{"compound": "ordered ZrBr₁.₅Cl₂.₅", "space_group": "P1", "system": "+2% (001) biaxial strain", "method": "PBE+D3(BJ)", "distance from zirconium to the furthest atom in its first coordination sphere [Å]": 2.820, "strain perpendicular to the (001) plane [%]": -1.492}
{"compound": "ordered Zr₀.₅Ti₀.₅TaSi₂", "space_group": "Pmm2", "method": "DFT (PBE)", "distance from zirconium to the furthest atom in its first coordination sphere [Å]": 3.090}
{"compound": "β-ZrSi", "space_group": "Cmcm", "method": "DFT (PBE)", "distance from zirconium to the furthest atom in its first coordination sphere [Å]": 2.921}
{"compound": "hafnium zirconium tin oxide (Hf₂ZrSnO₈)", "space_group": "Cmmm", "system": "at a pressure of 1.5 GPa", "method": "DFT (PBE)", "distance from zirconium to the furthest atom in its first coordination sphere [Å]": 2.116, "change in cell volume [%]": -0.756}